First-principles data

## WSnS2Te2 [Imm2], under biaxial strain of +1% in the (100) plane
PBEsol results
longest Sn–neighbour distance in the first coordination sphere: 3.110 Å
strain along the (100) plane normal: -0.329 %

## SrScSn2Si2 [Amm2]
PBEsol results
longest Sn–neighbour distance in the first coordination sphere: 3.548 Å

## SnWSe4 [P2/m]
rev-vdW-DF2 results
longest Sn–neighbour distance in the first coordination sphere: 2.808 Å

## Ni3Sn2Bi2 [C2/m], under biaxial strain of +3% in the (001) plane
r2SCAN results
longest Sn–neighbour distance in the first coordination sphere: 2.788 Å
strain along the (001) plane normal: -2.834 %

## Si2CSn [Pmm2], under 10 GPa pressure
PBEsol results
longest Sn–neighbour distance in the first coordination sphere: 2.175 Å
volume strain εV: -7.811 %

## Ag5CuSn2 [Pmm2], +0.5% uniaxial strain parallel to [010]
r2SCAN results
longest Sn–neighbour distance in the first coordination sphere: 3.055 Å
avg. transverse strain εT: -0.187 %

## Sn2Si3Ge5 [C2], -3% uniaxial strain along [100]
PBEsol results
longest Sn–neighbour distance in the first coordination sphere: 2.632 Å
avg. transverse strain εT: 0.784 %

## Sn2CSi5 [Cmm2], under 1 GPa pressure
r2SCAN results
longest Sn–neighbour distance in the first coordination sphere: 2.537 Å
volume strain εV: -1.077 %

## Sn2GeSi5 [Cm], +2.4% uniaxial strain parallel to [001]
PBEsol results
longest Sn–neighbour distance in the first coordination sphere: 2.700 Å
avg. transverse strain εT: -0.679 %

## Pb2TiSnO6 [Pmm2], under biaxial strain of +0.5% in the (001) plane
PBE results
longest Sn–neighbour distance in the first coordination sphere: 2.208 Å
strain along the (001) plane normal: -0.910 %